Calculated properties

According to DFT (LDA), Re2S3Se (space group Pm) (remark: doubtful: it includes the strain energy of another functional's geometry) has an E_form of -0.46 eV atom⁻¹. At the revTPSS level, zinc-blende SiGe shows an E_form of 0.03 eV atom⁻¹. At the MACE-MPA-0 (machine-learned potential) level, Gd2O3 (space group P-4m2) shows an E_form of -3.42 eV atom⁻¹. Experiment gives Gd2O3 (Ia-3) a formation enthalpy of -1819.6 kJ/mol (298.15 K). At the DFT-PBE level, Na2LiS3 (space group Amm2) (remark: doubtful: it includes the strain energy of another functional's geometry) shows an E_form of -0.84 eV atom⁻¹.